Simulation summary

Calculations on NSSn2 (P4/mmm) with PET-MAD-S 1.6 (machine-learned potential) yield a cell volume per atom of 19 Å³/atom.
With r2SCAN+rVV10, we obtain for Ba3O7OsZr (I4mm) (using the Sr3ZrOsO7 cell parameters) (remark: doubtful: the run may have ended in a false, metastable or unconverged electronic or spin state) a magnetic moment of 0.0 μB per atom.